Al3B2As5 (100) [I-4m2], d_slab = 3.7 Å / PBEsol / ionization energy 5.0 eV